Simulation summary

Task: estimate the r2SCAN ΔSCF on r2SCAN+rVV10 geometries result for a surface Hf atom (bonded to 6 O, and to N of the adsorbate; 1.5 Å below the adsorbate-free surface's top heavy atom; one of 2 alike) beside intact adsorbed Mo(NtBu)2(NMe2)2 on hydroxylated m-HfO₂(1̄11) slab with 2.3 singly coordinated and 2.3 bridge-bonded OH groups per nm² of surface (coverage 0.57 per nm²) (remark: its lab check passed, but had no case like this; less sure for a transition metal in a compound).
Answer: ΔE_B(Hf 4f7/2) relative to the substrate line -0.07 eV, Hf 4f7/2 initial-state shift vs. the substrate line -0.06 eV and final-state (screening) contribution to the Hf 4f7/2 binding energy shift from the substrate line -0.01 eV

Task: estimate the one-shot HSE06 on r2SCAN+rVV10 orbitals and geometries result for a free-standing ZrO₂ slab (parent phase: polar orthorhombic Pca21, orientation: (101), cation layers: 8) (polar axis c, 1×2 cell, with 1 × (F⁻ added on the positive face and O replaced by F on the negative face) per 74 Å² cell) (remark: not checked against measurements; the bare film is only metastable).
Answer: ionisation energy change ΔIE from the bare film (bulk band-edge reference, two-face average) 0.66 eV

Q: What does r2SCAN meta-GGA give for cubic ZnS (F-43m) containing 4.0×10²⁰ cm⁻³ substitutional I on S sites (1.56% site fraction) (periodic array of neutral dopants, at the undoped r2SCAN lattice, no spin-orbit coupling) (remark: the same calculation in HSE06 missed its lab check)?
A: The theoretical carrier-induced bandgap shift at matched electron density (undoped host, uniform neutralising background) is -0.009 eV, the optical gap widening in a charged cell of the undoped host with as many extra electrons and a uniform positive background is 0.786 eV, the electron optical mass in the jellium-doped pure host at equal carrier density is 0.359 mₑ and the unscreened plasma energy ħω_p of the undoped host at the same electron density in jellium is 1.24 eV.

Q: What does harmonic transition-state theory on r2SCAN+rVV10//rev-vdW-DF2 give for the reaction Ir(CH2CH)(C2H4)* → Ir(C2H4)* + CH2CH* on Ir(100) (remark: the same calculation in rev-vdW-DF2 missed its lab check on barriers)?
A: The log10 of the forward rate constant in s⁻¹ at 200 °C is 10.9, the log10 of the forward rate constant in s⁻¹ at 300 °C is 11.2, the log10 of the forward rate constant in s⁻¹ at 400 °C is 11.4 and the base-10 logarithm of the per-site reverse rate constant in s⁻¹ at 300 °C and unit coverages is 8.1.